{"formula": "CaZnGa", "sg": "P-6m2", "case": "wavelength: 633, thickness: 10", "xc": "PBEsol, from the optical spectrum", "ħω_p (Drude) [eV]": 5.52}
{"formula": "antiperovskite La₃AlN", "xc": "r2SCAN", "logarithmic average phonon frequency ω_log in r2SCAN [meV]": 13.5, "λL (clean limit, r2SCAN) [nm]": 71, "r2SCAN superconducting coherence length in the clean limit [nm]": 3490, "electron–phonon coupling constant times mean square phonon energy in r2SCAN [meV²]": 137}